{"compound": "C", "space_group": "Fd-3m", "system": "Mg on C's site next to a vacancy of C, net spin 0 μB at charge 0 and 1 μB at charge -1, in a metastable form at charge -1", "method": "HISS", "remark": "may be a broken-symmetry spin state", "generalised configuration coordinate offset ΔQ between the 0 and -1 charge states [amu^½ Å]": 0.54, "max. atomic displacement, 0/-1 [Å]": 0.07}
{"compound": "4H-silicon carbide", "system": "substitutional scandium on the silicon site complexed with a carbon self-interstitial (Sc_Si–C_i), on the quasi-cubic site of Si, net spin 1 μB at charge 0 and 0 μB at charge -1, in a metastable form at charge -1", "method": "HISS", "generalised configuration coordinate offset ΔQ between the 0 and -1 charge states [amu^½ Å]": 1.10, "max. atomic displacement, 0/-1 [Å]": 0.10}
{"compound": "hexagonal gallium nitride", "system": "substitutional germanium on the gallium site complexed with substitutional lithium on the gallium site (GeGa–LiGa), net spin 2 μB at charge +1 and 1 μB at charge 0", "method": "DD-r2SCAN", "generalised configuration coordinate offset ΔQ between the +1 and 0 charge states [amu^½ Å]": 1.85, "max. atomic displacement, +1/0 [Å]": 0.23}
{"compound": "sapphire (alumina)", "system": "substitutional vanadium on the aluminum site, net spin 2 μB at charge 0 and 3 μB at charge -1", "method": "r²SCAN", "generalised configuration coordinate offset ΔQ between the 0 and -1 charge states [amu^½ Å]": 0.94, "max. atomic displacement, 0/-1 [Å]": 0.08}